| crystal | space group | method | remark | result |
|---|---|---|---|---|
| MnMgSe$_2$ | P$\bar{4}$m2 | r²SCAN | - | max. atomic moment 4.28 μ_B; μ_0M_s 0.00 T; energy advantage of parallel spin alignment over the best alternative arrangement -75 meV per magnetic atom |
| RuYCaSrO$_6$ | P2$_1$ | r²SCAN | - | max. atomic moment 1.60 μ_B; μ_0M_s 0.00 T; energy advantage of parallel spin alignment over the best alternative arrangement -29 meV per magnetic atom |
| MnBO$_3$ | C2/c | r2SCAN+U | - | max. atomic moment 3.41 μ_B; μ_0M_s 1.02 T; energy advantage of parallel spin alignment over the best alternative arrangement 8 meV per magnetic atom |
| Ti$_5$Ca$_3$O$_{12}$ | Ia$\bar{3}$d | r²SCAN | the magnetic order is undecided | max. atomic moment 0.63 μ_B; μ_0M_s 0.09 T |
| Co$_2$Tb$_3$Ge$_4$ | C2/m | r²SCAN | 4f moments left out | max. atomic moment 1.22 μ_B; μ_0M_s 0.00 T; absolute spin polarisation at the Fermi level 0.00 %; energy advantage of parallel spin alignment over the best alternative arrangement -24 meV per magnetic atom |
| FeRb$_2$F$_4$ | I4/mmm | HSE06 | - | max. atomic moment 3.44 μ_B; μ_0M_s 0.00 T; energy advantage of parallel spin alignment over the best alternative arrangement -26 meV per magnetic atom |
| Mn$_2$Na$_3$Cl$_8$ | P$\bar{1}$ | r2SCAN+U+rVV10 | the magnetic order is undecided | max. atomic moment 4.38 μ_B; μ_0M_s 0.35 T; absolute spin polarisation at the Fermi level 100 %; energy advantage of parallel spin alignment over the best alternative arrangement 2 meV per magnetic atom |
| MnHf$_2$ | Fd$\bar{3}$m | r²SCAN | - | max. atomic moment 3.04 μ_B; μ_0M_s 0.00 T; absolute spin polarisation at the Fermi level 0.00 %; energy advantage of parallel spin alignment over the best alternative arrangement -120 meV per magnetic atom |